First-principles data

WMoRu5Ag in Amm2 was studied in HISS+SOC, where its density of electronic states g(E) within roughly 0.2 eV on either side of the Fermi level equals 0.400 states/eV per atom.
HfMoS3Te in P3m1 (+1.6% biaxial strain in the (0001) plane) was studied in rev-vdW-DF2, where its density of electronic states g(E) within roughly 0.2 eV on either side of the Fermi level equals 0.364 states/eV per atom, its strain energy per atom equals 7.040 meV per atom and its average in-plane stress (tensile positive) equals 3.194 GPa.
Within r²SCAN, Rh2CdLi3 in Cmmm is found to have a density of electronic states g(E) within roughly 0.2 eV on either side of the Fermi level of 0.420 states/eV per atom.
Within PBEsol, TiNiCuAl in F-43m, no. 216 is found to have a density of electronic states g(E) within roughly 0.2 eV on either side of the Fermi level of 0.506 states/eV per atom, a Fermi-surface average of v_F of 3.136 10⁵ m/s, a G_VRH of 68.13 GPa, a polycrystalline Young's modulus (Hill) of 179.5 GPa, an elastic tensor component C11 of 209.1 GPa and an elastic tensor component C12 of 141.5 GPa.
TaPt in P4/mmm, no. 123 was studied in HSE12s, where its density of electronic states g(E) within roughly 0.2 eV on either side of the Fermi level equals 0.421 states/eV per atom and its Fermi-surface average of v_F equals 7.626 10⁵ m/s.
Pt5In in P-62m, no. 189 was studied in OFR2, where its density of electronic states g(E) within roughly 0.2 eV on either side of the Fermi level equals 1.051 states/eV per atom.
Within MGGAC, LiKPdH2 in I4mm, no. 107 is found to have a density of electronic states g(E) within roughly 0.2 eV on either side of the Fermi level of 0.050 states/eV per atom.
ScPtNiGa in P-6m2, no. 187 was studied in HSE06, where its density of electronic states g(E) within roughly 0.2 eV on either side of the Fermi level equals 0.514 states/eV per atom.
W2Pt in I4/mcm (on the lattice of W2Co) was studied in r²SCAN, where its density of electronic states g(E) within roughly 0.2 eV on either side of the Fermi level equals 0.546 states/eV per atom.
Within r²SCAN, Hf2CSe MAX phase is found to have a density of electronic states g(E) within roughly 0.2 eV on either side of the Fermi level of 0.171 states/eV per atom.
Within HSE12s, HfCuGaAl in Pmmm is found to have a density of electronic states g(E) within roughly 0.2 eV on either side of the Fermi level of 0.244 states/eV per atom and a Fermi-surface average of v_F of 8.382 10⁵ m/s.
Within WC, La3ScO in Pm-3m, no. 221 is found to have a density of electronic states g(E) within roughly 0.2 eV on either side of the Fermi level of 0.890 states/eV per atom.
ZrAu2In in Pmmm, no. 47 was studied in HSE06, where its density of electronic states g(E) within roughly 0.2 eV on either side of the Fermi level equals 0.467 states/eV per atom.
MgNi3S4 in P-43m, no. 215 (+3% shear strain between [001] and [110]) was studied in r²SCAN+rVV10, where its density of electronic states g(E) within roughly 0.2 eV on either side of the Fermi level equals 0.779 states/eV per atom, its strain energy per atom equals 1.225 meV per atom and its shear stress σ_s equals 0.756 GPa.
HfTi3P2 in I4mm, no. 107 was studied in BLYP, where its density of electronic states g(E) within roughly 0.2 eV on either side of the Fermi level equals 0.626 states/eV per atom.
α-YC2 (+2% biaxial strain in the (001) plane, other dimensions held) was studied in HISS, where its density of electronic states g(E) within roughly 0.2 eV on either side of the Fermi level equals 0.221 states/eV per atom, its Fermi-surface average of v_F equals 10.68 10⁵ m/s, its strain energy per atom equals 8.721 meV per atom and its average in-plane stress (tensile positive) equals 4.878 GPa.